When an In atom (bonded to 6 O at 2.12 to 2.23 Å) in a-In–Ga–Zn–O with cation ratio In:Ga:Zn = 10:1:1 (defect-free, quenched sample 5) is calculated with HSE06 on r2SCAN geometries (remark: such values missed their lab check, which had only other elements; a learned potential made the glass), the quadrupole coupling constant C_Q of ¹¹⁵In is 115 MHz.
We ran LAK on r2SCAN geometries on an In atom (bonded to 5 O; to 6 O without the defect; 2.39 Å from the defect) at an O vacancy (charge 0; the missing O was bonded to 4 In; nearest metals In at 1.4 Å, In at 2.0 Å, In at 2.4 Å, In at 2.5 Å and Zn at 3.3 Å) in non-crystalline In-Zn oxide of metal composition In:Zn = 1:1 (remark: such values missed their lab check, which had only other elements; a learned potential made the glass) and found that its quadrupole coupling constant C_Q of ¹¹⁵In is -234 MHz.
We ran r2SCAN on an In atom (bonded to 6 O at 2.05 to 2.46 Å) in amorphous In2O3 (defect-free, quenched sample 7) (remark: such values missed their lab check, which had only other elements; a learned potential made the glass; the sign means little, as η is near 1) and found that its quadrupole coupling constant C_Q of ¹¹⁵In is 115 MHz and its electric-field-gradient (EFG) asymmetry η is 0.98.
When an In atom (bonded to 5 O; to 6 O without the defect; 2.89 Å from the defect) at an O vacancy holding one H (charge +1; as H on metal; the missing O was bonded to 3 In; nearest metals In at 2.1 Å, In at 2.2 Å, In at 2.9 Å, In at 3.7 Å and In at 3.7 Å) in a-In–Ga–Zn–O with cation ratio In:Ga:Zn = 4:1:1 is calculated with LAK on r2SCAN geometries (remark: such values missed their lab check, which had only other elements; a learned potential made the glass), the quadrupole coupling constant C_Q of ¹¹⁵In is -274 MHz.
When an In atom (bonded to 6 O; 3.77 Å from the defect) at an O vacancy holding one H (charge +1; as H on metal; the missing O was bonded to 1 In and 3 Ga; nearest metals Ga at 1.9 Å, Ga at 1.9 Å, Ga at 2.4 Å, In at 2.7 Å and Ga at 3.2 Å) in non-crystalline In-Ga oxide of metal composition In:Ga = 1:2 is calculated with HSE06 on r2SCAN geometries (remark: such values missed their lab check, which had only other elements; a learned potential made the glass), the quadrupole coupling constant C_Q of ¹¹⁵In is -114 MHz.
When an In atom (bonded to 6 O at 2.09 to 2.49 Å) in amorphous In-Zn oxide (In:Zn = 5:1) (defect-free, quenched sample 5) is calculated with r2SCAN (remark: such values missed their lab check, which had only other elements; a learned potential made the glass), the quadrupole coupling constant C_Q of ¹¹⁵In is -183 MHz and the electric-field-gradient (EFG) asymmetry η is 0.02.
When an In atom (neighbours O at 2.02, 2.28, 2.31, 2.35 and 2.55 Å; H at 1.72 Å; nearest metal In at 3.27 Å; 1.72 Å from the defect) at an O vacancy holding one H (charge -1; as H on metal; the missing O was bonded to 3 In and 1 Ga; nearest metals Ga at 1.7 Å, In at 1.9 Å, In at 2.4 Å, In at 2.5 Å and In at 3.6 Å) in non-crystalline In-Ga oxide of metal composition In:Ga = 3:1 is calculated with LAK on r2SCAN geometries (remark: such values missed their lab check, which had only other elements; a learned potential made the glass; it may ionize in a larger cell; metals trap two of the electrons, and in HSE06 such forms are almost never as stable as charge +1), the quadrupole coupling constant C_Q of ¹¹⁵In is -593 MHz and the electric-field-gradient (EFG) asymmetry η is 0.25.
We ran HSE06 on r2SCAN geometries on an In atom (bonded to 6 O; 3.49 Å from the defect) at an O vacancy holding one H (charge -1; as H on metal; the missing O was bonded to 3 Ga; nearest metals Ga at 1.7 Å, Ga at 2.0 Å, Ga at 2.2 Å, Ga at 3.0 Å and Zn at 3.3 Å) in non-crystalline InGaZnO4 formed by cooling at 3 kelvin per picosecond (remark: such values missed their lab check, which had only other elements; a learned potential made the glass; metals trap two of the electrons, and in HSE06 such forms are almost never as stable as charge +1) and found that its quadrupole coupling constant C_Q of ¹¹⁵In is -176 MHz.
When an In atom (bonded to 6 O at 2.06 to 2.47 Å) in a-In–Ga–Zn–O with cation ratio In:Ga:Zn = 2:1:3 (defect-free, quenched sample 6) is calculated with HSE06 on r2SCAN geometries (remark: such values missed their lab check, which had only other elements; a learned potential made the glass; the sign means little, as η is near 1), the quadrupole coupling constant C_Q of ¹¹⁵In is 378 MHz.
We ran HSE06 on r2SCAN geometries on an In atom (with a share of the trapped electrons; neighbours O at 2.14, 2.17, 2.21 and 2.37 Å; nearest metal Ga at 2.63 Å; 2.1 Å from the defect) at an O vacancy holding one H (charge -1; as H on metal; the missing O was bonded to 2 In, 1 Ga and 1 Zn; nearest metals Ga at 1.6 Å, In at 2.1 Å, In at 2.2 Å, Zn at 2.9 Å and Zn at 3.0 Å) in a-In–Ga–Zn–O with cation ratio In:Ga:Zn = 3:2:1 (remark: such values missed their lab check, which had only other elements; a learned potential made the glass; it may ionize in a larger cell; metals trap two of the electrons, and in HSE06 such forms are almost never as stable as charge +1) and found that its quadrupole coupling constant C_Q of ¹¹⁵In is -323 MHz and its electric-field-gradient (EFG) asymmetry η is 0.42.
We ran LAK on r2SCAN geometries on an In atom (bonded to 5 O; to 6 O without the defect; 1.93 Å from the defect) at an O vacancy with one H 3.3 Å away (charge -1; as H on metal; the missing O was bonded to 3 In and 1 Zn; the metals nearest to the vacant site are In at 1.8 Å, In at 1.9 Å, In at 2.0 Å, In at 3.4 Å and In at 3.5 Å) in amorphous In-Zn oxide (In:Zn = 2:1) (remark: such values missed their lab check, which had only other elements; a learned potential made the glass; metals trap two of the electrons, and in HSE06 such forms are almost never as stable as charge +1) and found that its quadrupole coupling constant C_Q of ¹¹⁵In is 157 MHz.
When an In atom (neighbours O at 2.06, 2.11, 2.17 and 2.24 Å; H at 1.88 Å; nearest metal Ga at 3.22 Å; 1.88 Å from the defect) at an O vacancy holding two H (charge 0; as two H on metals; the missing O was bonded to 4 In; nearest metals In at 2.2 Å, In at 2.2 Å, In at 2.3 Å, In at 2.4 Å and Ga at 3.7 Å) in non-crystalline In-Ga oxide of metal composition In:Ga = 2:1 is calculated with r2SCAN (remark: such values missed their lab check, which had only other elements; a learned potential made the glass), the quadrupole coupling constant C_Q of ¹¹⁵In is 144 MHz and the electric-field-gradient (EFG) asymmetry η is 0.55.